| compound | space group | theory | result |
|---|---|---|---|
| YGaTe3 | Cmc2_1, No. 36 | optB88-vdW | calculated band gap 0.32 eV |
| Ti2CCl2 | P-3m1, No. 164 | rVV10 | heat of formation -1.51 eV/atom |